DFT results

## Cu2 Ge1 Pb1 S4 [I-42m]
DFT-r2SCAN results
energy above the convex hull: 66 meV per atom
atomization energy per atom: 3.71 eV/atom
ρ: 5.30 g/cm³
formation energy E_f calculated with spin–orbit coupling (SOC): -0.387 eV/atom

## Cl5 La1 Zn1 [C2/c]
r2SCAN+rVV10 results
splitting of the top two valence bands: 0.00 eV